First-principles data

Cs₂TaI₅Cl in I4mm by r2SCAN+rVV10 => sizes of spin moments (with spin-orbit coupling, Ta) 0.49 μB
indium sulfide iodide in Pmmn by r2SCAN+rVV10 => electron mass within layers 0.37 m_e, electron density of states mass 0.77 m_e, effective density of conduction states at 300 K 1.7e+19 per cm³, distance to the next conduction band 0.39 eV, hole mass 0.57 m_e, hole mass within layers 0.45 m_e
C₁₀H₁₃CuN₃O₆ in P1̄ by r2SCAN+rVV10 shifted to the HSE06 gap => refractive index at 589 nm (at 14° from b) 1.52, refractive index at 589 nm (at 34° from a) 1.78, refractive index at 589 nm (at 29° from c) 1.98
RbKS in Pnma by r2SCAN+rVV10 => volume 31.6 Å³ per atom
Zr(Se₂O₅)(SeO₄) in Cc by HSE06 => theoretical least direct gap 4.96 eV, theoretical band gap with spin-orbit coupling 4.91 eV
SrCaSn₂As₂ in P4mm by r2SCAN+rVV10 => shear modulus 26.5 GPa, Young's modulus 66.7 GPa, Poisson ratio 0.26, density 5.04 g/cm³, hydrostatic bulk modulus 46.1 GPa, universal anisotropy index 1.6
LaHg₂ in P6/mmm by r2SCAN => magnetisation 0.032 T, spin polarisation at Fermi level 22 %
Y₄PtPS₂ in P2/m by r2SCAN => reflectance (450 nm) 30 %, reflectance (550 nm) 26 %, reflectance (633 nm) 19 %, reflectance (650 nm) 20 %